DFT results

YCuZr2O6 [R-3m]
functional: the study of doping limits (r²SCAN, against HSE06's band edges)
p-type doping limit above the valence-band top: 1.19 eV
n-type doping limit below the conduction-band bottom: 2.85 eV

Ti9C6Sb2 [C2/m, No. 12]
functional: r²SCAN
bulk modulus: 156 GPa

Pt3Te2 [R32, No. 155]
functional: r²SCAN
density: 13.12 g/cm³
energy above competing phases: 42 meV/atom
cohesive energy: 4.58 eV/atom
states at Fermi level: 0.31 per eV per atom

SrPt2O5 [P42/mnm], (100) surface, on: cation
functional: r²SCAN
adsorption energy of NH3 on a metal or metalloid ion: -2.10 eV

CsAuTlIn3 [P4/mmm]
functional: r²SCAN+rVV10
density: 8.08 g/cm³
energy above competing phases: 27 meV/atom
cohesive energy: 2.73 eV/atom
states at Fermi level: 0.36 per eV per atom

Hf2N [R-3m, No. 166]
functional: r²SCAN
bulk modulus: 181 GPa

SnPtSi22O48 [C2/m, No. 12]
functional: r²SCAN0
formation energy: -2.79 eV per atom

WBaS4 [Pnma, No. 62]
functional: r²SCAN+rVV10
density: 4.54 g/cm³
energy above competing phases: 70 meV/atom
cohesive energy: 5.06 eV/atom

Sr2PtZn [P63/mmc]
functional: r²SCAN+rVV10
mean surface energy of the equilibrium shape: 0.60 J/m²
share of the equilibrium shape on its main form of face: 32 %
flatness of the equilibrium shape: 2.04
elongation of the equilibrium shape: 1
sphericity of the equilibrium shape: 0.87
formation energy of a 5 nm particle: -0.444 eV per atom

(0001) Ta11Ti9Ge8C16 surface [R-3m, No. 166], slab: large
functional: RPBE
adsorption energy of F by RPBE: -0.18 eV

(112) ZrCr4N5 surface [I4/m, No. 87]
functional: PBEsol
surface energy: 1.66 J/m²

Pt9Sc8Ca2 [R-3m, No. 166], compare: mixture
functional: BEEF-vdW
formation energy in BEEF-vdW: -1.134 eV per atom
spread of the formation energy over BEEF-vdW's ensemble: 0.151 eV per atom
spread of the energy above the mixture of its competing phases: 26 meV per atom
share of the ensemble in which it lies below the mixture of its competing phases: 28 %

SnSe2 [P-1, No. 2]
functional: r²SCAN+rVV10
calculated band gap: 0.00 eV
measured: SnSe2 (P-3m1): band gap 1.02 eV

Al6CoNb14C7 [P63/m, No. 176], no spin
functional: r²SCAN
formation energy: -0.52 eV per atom

(011) RuNiZr2Si2 surface [Pmc21, No. 26], no spin
functional: r²SCAN
surface energy: 1.98 J/m²

NaTlF4 [I41/amd]
functional: r²SCAN+rVV10
formation energy: -2.42 eV per atom